Calculated properties

At the r²SCAN level, clinopyroxene MgGeO₃ (C2/c) shows a formation energy of -2.35 eV/atom. Experiment gives MgGeO3 (phase not stated) a formation enthalpy of -2.5046 eV/atom (298 K).

According to r2SCAN+rVV10, the (13-3) surface of CuBeGaSeS2 (Cc) has a surface energy of 0.64 J/m2.

At the HSE06 level, hexagonal Pb₃AgSiSe₄Br₃ (P6₃) shows a calculated least direct gap of 2.93 eV, a density of 5.94 g/cm³ and an energy above competing phases of 13 meV/atom.

At the r²SCAN level, hexagonal V₆Sr₁₀O₂₅ (P6̄) shows a volume of 15.9 Å³/atom.

At the r²SCAN level, orthorhombic GaCsSb₄ (Pnma) shows a volume of 36.4 Å³/atom.

According to r2SCAN+rVV10, tetragonal CuLaSb₂ (P4/nmm) has a formation energy of -0.84 eV/atom.

According to r2SCAN+rVV10, Li2BaSi (Pmmn) has a bulk modulus of 29 GPa.

According to r²SCAN, a (112)-oriented orthorhombic Ag₃Pd₂₄Ca₅ surface (Cmm2) has a surface energy of 1.39 J/m2.